Compound	Case	Method	Shortest bond length O-Mg [Å]	Longest bond length O-Mg [Å]	Bond length O-Hf (to the adsorbate) [Å]
clean MgO(100) slab	surface O atom (bonded to 4 Mg, and to Hf of the adsorbate; 0.4 Å above the adsorbate-free surface's top heavy atom) beside intact adsorbed Hf(NEtMe)4, coverage 0.71 × 10¹⁴ cm⁻²	r²SCAN+rVV10	2.15	2.23	2.24